{"formula": "rutile titanium dioxide", "xc": "DFT (PBEsol)", "ΔH_f [eV per atom]": -3.14, "lab value": "formation enthalpy -944 kJ/mol (rutile, 298 K)"}
{"formula": "cubic Zn4GeBr4", "sg": "No. 215", "xc": "DFT (PBEsol)", "ΔH_f [eV per atom]": -0.25}
{"formula": "monoclinic AuAlMn3O8", "sg": "No. 8", "xc": "vdW-DF-cx", "ΔH_f [eV per atom]": -1.80}
{"formula": "tetragonal Sr2ZrRuO6", "sg": "No. 123", "xc": "SevenNet-0 (machine-learned potential)", "ΔH_f [eV per atom]": -2.49}
{"formula": "rhombohedral Pb2HfTiO6", "sg": "No. 160", "xc": "DFT (PBEsol)", "ΔH_f [eV per atom]": -2.45}
{"formula": "hexagonal InAl3", "sg": "No. 194", "xc": "SCAN", "remark": "doubtful: it includes the strain energy of another functional's geometry", "ΔH_f [eV per atom]": 0.12}
{"formula": "rock-salt ZrN", "sg": "Fm-3m", "xc": "DFT (r2SCAN)", "ΔH_f [eV per atom]": -1.99, "lab value": "formation enthalpy -87 kcal/mol (298 K)"}
{"formula": "cubic AgCu2In", "sg": "No. 216", "xc": "DFT (LDA)", "ΔH_f [eV per atom]": 0.06}
{"formula": "orthorhombic In3As2Sb", "sg": "No. 44", "xc": "r²SCAN+rVV10", "remark": "doubtful: it includes the strain energy of another functional's geometry", "ΔH_f [eV per atom]": -0.29}
{"formula": "Mo2TeSe", "sg": "P3m1", "xc": "optB88-vdW", "ΔH_f [eV per atom]": 0.19}
{"formula": "tetragonal In2AlP3", "sg": "No. 119", "xc": "DFT (LDA)", "remark": "doubtful: it includes the strain energy of another functional's geometry", "ΔH_f [eV per atom]": -0.34}
{"formula": "tetragonal In2PSb", "sg": "No. 123", "xc": "DFT (PBE)", "ΔH_f [eV per atom]": 0.09}
{"formula": "trigonal ruthenium disulfide", "sg": "No. 164", "xc": "MACE-MPA-0 (machine-learned potential)", "remark": "doubtful: it includes the strain energy of another functional's geometry", "ΔH_f [eV per atom]": -0.19, "lab value": "RuS2 (Pa-3): formation enthalpy -49.2 kcal/mol (298 K)"}
{"formula": "rhombohedral Zr3SnO8", "sg": "No. 148", "xc": "PW91", "remark": "doubtful: it includes the strain energy of another functional's geometry", "ΔH_f [eV per atom]": -2.91}
{"formula": "tetragonal silver gallium oxide", "sg": "No. 123", "xc": "MACE-MPA-0 (machine-learned potential)", "remark": "doubtful: it includes the strain energy of another functional's geometry", "ΔH_f [eV per atom]": -0.85}
{"formula": "tetragonal sodium bismuth titanate", "sg": "No. 99", "xc": "DFT (r2SCAN)", "ΔH_f [eV per atom]": -2.64}
{"formula": "Li2ZrTeO6", "sg": "R3", "xc": "DFT (PBEsol)", "ΔH_f [eV per atom]": -2.14}
{"formula": "GeSSe", "sg": "P3m1", "xc": "PBE+D3(BJ)", "ΔH_f [eV per atom]": -0.23}
{"formula": "Sc2InAlN4", "sg": "R3m", "xc": "PET-MAD-S 1.6 (machine-learned potential)", "ΔH_f [eV per atom]": -1.40}
{"formula": "TaSiC2", "sg": "Pmm2", "xc": "rev-vdW-DF2", "ΔH_f [eV per atom]": 0.43}
{"formula": "tetragonal MgCuO2", "sg": "No. 123", "xc": "PBE+D3(BJ)", "ΔH_f [eV per atom]": -1.42}
{"formula": "trigonal Ge2Sc2Te5", "sg": "No. 164", "xc": "DFT (r2SCAN)", "remark": "doubtful: it includes the strain energy of another functional's geometry", "ΔH_f [eV per atom]": -0.75}
{"formula": "tetragonal silicon diselenide", "sg": "No. 136", "xc": "DFT (PBE)", "ΔH_f [eV per atom]": -0.06, "lab value": "SiSe2 (phase not stated): formation enthalpy -0.6136 eV/atom (single crystal, 298.15 K, fluorine combustion calorimetry)"}
{"formula": "InAlAsP", "sg": "R3m", "xc": "SevenNet-l3i5 (machine-learned potential)", "ΔH_f [eV per atom]": -0.37}
{"formula": "Pb2BiTaO6", "sg": "Fm-3m", "xc": "DFT (PBE)", "ΔH_f [eV per atom]": -1.59}
{"formula": "rhombohedral CuCrAsBr", "sg": "No. 160", "xc": "PET-OMat-S (machine-learned potential)", "ΔH_f [eV per atom]": -0.02}
{"formula": "hexagonal germanium monosulfide", "sg": "No. 194", "xc": "DFT (PBE)", "remark": "doubtful: it includes the strain energy of another functional's geometry", "ΔH_f [eV per atom]": -0.13, "lab value": "GeS (orthorhombic, Pnma): formation enthalpy -69 kJ/mol, or -0.358 eV/atom"}
{"formula": "α-cristobalite silica", "xc": "PBE+D3(BJ)", "remark": "doubtful: it includes the strain energy of another functional's geometry", "ΔH_f [eV per atom]": -2.60, "lab value": "formation enthalpy -904.55 kJ/mol (low cristobalite (α), 298 K)"}
{"formula": "YNbPdZn", "sg": "Pm", "xc": "DFT (PBE)", "ΔH_f [eV per atom]": -0.19}
{"formula": "trigonal Al3NPSb", "sg": "No. 156", "xc": "PET-MAD-S 1.6 (machine-learned potential)", "ΔH_f [eV per atom]": -0.38}
{"formula": "cubic NdNi3C", "sg": "No. 221", "xc": "DFT (PBEsol)", "ΔH_f [eV per atom]": -0.08}
{"formula": "cubic sodium disulfide", "sg": "No. 221", "xc": "DFT (r2SCAN)", "ΔH_f [eV per atom]": -0.61, "lab value": "Na2S2 (P-62m): formation enthalpy -94.9 kcal/mol (298 K)"}